DFT results

* CB4Cl6O [R3m]: MS1 average electron effective mass 2.89 mₑ
* C8O4Se2 [Pca21]: HSE06+D3(BJ) average electron effective mass 2.51 mₑ
* K3Mg2F7 [I4/mmm], -3% biaxial strain in the (001) plane: r2SCAN average electron effective mass 0.63 mₑ
* In2GaAl2Sb5 [I-4m2]: PBEsol (remark: doubtful: the gap is so narrow that the bands may be inverted) average electron effective mass 0.02 mₑ